We ran r2SCAN meta-GGA on an O atom (bonded to 3 In; 3.69 Å from the defect) at an O vacancy holding one H (charge -1; as H on metal; the missing O was bonded to 1 In, 1 Ga and 2 Zn; nearest metals Zn at 1.7 Å, Zn at 1.8 Å, Ga at 1.8 Å, In at 2.6 Å and Zn at 3.3 Å) in a-InGaZnO4 obtained at a quenching rate of 270 K ps⁻¹ (remark: such values missed their lab check; a learned potential made the glass; it may ionize in a larger cell; metals trap two of the electrons, and in HSE06 such forms are almost never as stable as charge +1) and found that its quadrupole coupling C_Q of ¹⁷O is 4.75 MHz and its field-gradient asymmetry η is 0.20.